First-principles data

Compound & Case & Method & Remark & Result \\
\hline
polar orthorhombic (Pca21) ZrO2 with In on 6.25% of the cation sites and compensating vacancies on 1.56% of the O sites & (111) film at 0% biaxial strain, one quasi-random Zr30In2O63 cell, uniform polarization reversal through the tetragonal structure & LDA & not checked against measurements & switching barrier 25.8 meV per formula unit; energy of the reversed state relative to the start, with the dopants left in place 1.2 meV per formula unit; spontaneous polarization (half the charge switched along c) 52.0 μC/cm² \\
oxidative addition Mo(CH2CHCHCH2)2(g) + H2O(g) → MoH(CH2CHCHCH2)2(OH)(g) & - & PBE0-D3(BJ)//ωB97X-D3(BJ) & the same calculation in ωB97M-V missed its lab check on activation energies & activation enthalpy at 298 K (from separated reactants, singlet path) 62.8 kJ/mol \\
W replacing Ni at the Σ5 (310) symmetric tilt boundary about [001] in fluorite-structured NiSi2 & energetically preferred site, 0.92 nm² of boundary area per solute atom & r²SCAN & - & shortest W-Si distance from the solute 2.47 Å; shortest W-Ni distance from the solute 2.75 Å; Bader charge of the W solute 0.38 e; Hirshfeld magnetic moment of the W solute 0.00 μB; Voronoi volume of the W solute 13.1 Å³ \\
Sc(Me-amd)Cp adsorbed on Sc/Si-terminated ScSi(010) (axes c < a < b) & Me-amd: N,N'-dimethylacetamidinate & RPBE//rev-vdW-DF2 & the same calculation in rev-vdW-DF2 missed its lab check & formation energy (against Sc(s), CH4(g), NH3(g) and H2(g)) 8.68 eV \\
hydroxyl-terminated bixbyite In2O3(111) with 3.4 bridging OH groups per square nanometer & O atom (in C2H6GaO; bonded to H and Ga; accepting an H bond from O) of the adsorbed product of the step O-GaEt2* + H2O → O-GaEt(OH)* + C2H6 (earlier: GaEt3 binds at O-H and loses Et as C2H6), adsorption density 0.56 nm⁻² & HSE06 ΔSCF on r²SCAN+rVV10 geometries & not checked against measurements; the product may have lower forms & core-level O 1s binding-energy shift (relative to O bonded to 2 H in gaseous H2O) -3.92 eV \\
HfO2 (amorphous, OH coverage 6.7 nm⁻²) & reaction O-H* + TiCl4 → O-TiCl3* + HCl (first ligand exchange), lateral cell size 1.19 nm² & HSE06-D3(BJ)//r²SCAN+rVV10 & one patch of a glass that a learned potential made & calculated gap of the thin slab with its surface states (before the step) 5.26 eV; highest occupied level of the slab (before the step, relative to vacuum) -6.38 eV; lowest unoccupied level of the slab (before the step, relative to vacuum) -1.11 eV; calculated gap of the thin slab with its surface states (after the step, with any gaseous product gone) 3.83 eV; highest occupied level of the slab (after the step, with any gaseous product gone, relative to vacuum) -7.08 eV; lowest unoccupied level of the slab (after the step, with any gaseous product gone, relative to vacuum) -3.25 eV \\
amorphous Ga2O3 & O atom (bonded to 2 Ga at 1.82 to 1.84 Å), defect-free, melt-quenched sample 6 & HSE06 on r²SCAN geometries & such values missed their lab check; a learned potential made the glass; the sign means little, as η is near 1 & quadrupole coupling C_Q of ¹⁷O -5.71 MHz \\
otherwise H-covered Si(001)-2×1, with its top three layers of Ge & reaction B2H6(g) → BH3* + BH3(g) (dissociative adsorption) at the two atoms of one dimer (bare Ge and bare Ge), lateral cell area of 2.36 nm² & r²SCAN+rVV10 & not checked against measurements & adsorption energy before reaction (negative if bound) -0.31 eV; reaction energy (from the separated reactants to the separated products) 1.05 eV; reaction energy (from the separated reactants to the separated products, at the best site found) 0.64 eV \\